With DFT (r2SCAN), we obtain for TiGaAl4 (Cmc2_1) an average volume of titanium atoms by Bader partitioning of 12.0 Å³, an average volume of gallium atoms by Bader partitioning of 20.4 Å³ and an average volume of aluminum atoms by Bader partitioning of 15.6 Å³.
With DFT (r2SCAN), we obtain for Ca2Pt4Ge3Si (P-4m2) a mean Bader effective charge QB of Ca of 1.45 e, a mean Bader effective charge QB of Pt of -1.21 e, a mean Bader effective charge QB of Ge of 0.36 e and a mean Bader effective charge QB of Si of 0.85 e.
With DFT (r2SCAN), we obtain for Ca2AgF6 (P-1) a valence band effective density of states Nv at 300 K of 1.4e+20 per cm³, a splitting between the top valence band and the next same-spin band of 0.35 eV and an E_VBM − E_VBM(opposite spin) of 0.06 eV.
With r2SCAN+U, we obtain for FrCuFeF6 (P1) a Cu-projected spin moment magnitude from a calculation with spin-orbit coupling of 0.78 μ_B and a Fe-projected spin moment magnitude from a calculation with spin-orbit coupling of 4.05 μ_B.
With DFT (r2SCAN), we obtain for Ni4Zn3Ge (I4/mmm) a volume per atom of 11.7 Å³/atom.
With DFT (r2SCAN), we obtain for NiPd2Sn8 (P-1) an average volume of nickel atoms by Bader partitioning of 15.6 Å³, an average volume of palladium atoms by Bader partitioning of 20.4 Å³ and an average volume of tin atoms by Bader partitioning of 25.6 Å³.
With DFT (r2SCAN), we obtain for Sc6P5Cl (C2/m) a CIE 1976 lightness of 66, a redness (a*) of 0.00, a color parameter b* of -3 and a CIELAB chroma C* of 3.
Calculations on the 193Ir nuclear gamma resonance (NGR) spectrum of Sc2IrGa5 (I4/mmm) with DFT (r2SCAN) yield an isomer shift at Ir nuclei with respect to a metallic Ir absorber of 0.20 mm/s.
Calculations on Zr5ZnGe3 (P6_3/mcm) with DFT (r2SCAN) yield a resistivity × MFP, worst axis of 32.8 ×10⁻¹⁶ Ω m².
With r2SCAN+rVV10, we obtain for Y2GeI2 (R-3m) an energy offset between the first and second valence bands of 0.00 eV.
Calculations on Sr3Ga3Ge2SbO14 (P321) with DFT (r2SCAN) yield an electron eff. mass (ab plane) of 0.40 m_0 and an electron effective mass along [001] of 0.39 m_0.
Calculations on Y2ScHfN4 (P2/m) with DFT (r2SCAN) yield a Re(ε) at 633 nm of 1.1 and an imaginary permittivity ε″ at 633 nm of 0.43.
Calculations on Ba2CeNiO5 (Cmc2_1) with r2SCAN+U yield a density-of-states mass of conduction electrons of 17 m_0, a NC (300 K) of 1.8e+21 per cm³, an energy distance to the next-lowest conduction band with the same spin orientation of 0.00 eV, a mh* of 4.5 m_0, a valence-band density-of-states effective mass of 6.5 m_0 and a valence band effective density of states Nv at 300 K of 4.2e+20 per cm³.
With DFT (r2SCAN), we obtain for ZrNi6Sn (P4/mmm) an imaginary dielectric function ε2 (interband only) at 3 eV of 16 and an imaginary dielectric function ε2 (interband only) at 5 eV of 6.6.
Calculations on CeAc2CoO6 (P21/c) with r2SCAN+U shifted to the HSE06 gap yield a zero-frequency electronic refractive index of 2.10, a high-frequency dielectric constant of 4.40, a RI at 589 nm of 2.15, a Δn(λ → ∞) of 0.027, a Δn(589 nm) of 0.029 and a V-number of 26.
Calculations on InGa5 (Cmmm) with DFT (r2SCAN) yield a mean Bader effective charge QB of In of 0.19 e and a mean Bader effective charge QB of Ga of -0.04 e.
Calculations on RhPd2Ag (R-3m) with hybrid DFT (HSE06) yield a computed electronic band gap of 0.00 eV.
With DFT (r2SCAN), we obtain for TaPd8Zn2 (C2/m) an unscreened Drude plasma frequency ħω_p of 3.38 eV, a minimum unscreened ħω_p over polarizations of 2.94 eV, a plasmonic quality factor −ε1/ε2 at 633 nm of 0.01, a percentage of solar radiation absorbed by an opaque slab of 37 %, a fraction of daylight transmitted by a 10-nm-thick film of 15 % and a hyperbolic spectral bandwidth Δ(ħω) of 0.00 eV.
Calculations on Mg2TaPd9 (P4/mmm) with DFT (r2SCAN) yield a resistivity × MFP, worst axis of 21.2 ×10⁻¹⁶ Ω m².
With DFT (r2SCAN), we obtain for Ag5AuZn2 (Pbam) a n(Ag 4d) per atom summed over filled states of 9.9, an occupied Ag 4d band center relative to the Fermi level of -5.06 eV, a n(Au 5d) per atom summed over filled states of 9.8, an occupied Au 5d band center relative to the Fermi level of -4.79 eV, a n(Zn 3d) per atom summed over filled states of 10 and an occupied Zn 3d band center relative to the Fermi level of -7.74 eV.
With r2SCAN shifted to the HSE06 gap, we obtain for K3SmTb2O6 (C2/m) a zero-frequency electronic refractive index of 1.82, a high-frequency dielectric constant of 3.30, a RI at 589 nm of 1.85, a Δn(λ → ∞) of 0.080, a Δn(589 nm) of 0.086 and a V-number of 40.
With DFT (r2SCAN), we obtain for La2RuInC (P4/mmm) a volume-normalised absorption cross-section of a small spherical particle in water over 400–700 nm of 21 μm²/μm³ and a volume-normalised absorption cross-section of a small spherical particle in water over 700–1350 nm of 5.6 μm²/μm³.
Calculations on MgPdCuIn (F-43m) with DFT (r2SCAN) yield a Pd 4d PDOS at EF (states/eV/Pd atom) of 0.19, a Cu 3d PDOS at EF (states/eV/Cu atom) of 0.073, an In 5s PDOS at EF (states/eV/In atom) of 0.079 and an In 5p PDOS at EF (states/eV/In atom) of 0.52.
Calculations on LiGaAs2O7 (C2) with DFT (r2SCAN) yield a n(Ga 4s) per atom summed over filled states of 0.5, an occupied Ga 4s band center relative to the valence band maximum of -6.57 eV, a n(Ga 4p) per atom summed over filled states of 0.8, an occupied Ga 4p band center relative to the valence band maximum of -4.34 eV, a n(As 4s) per atom summed over filled states of 0.5 and an occupied As 4s band center relative to the valence band maximum of -8.68 eV.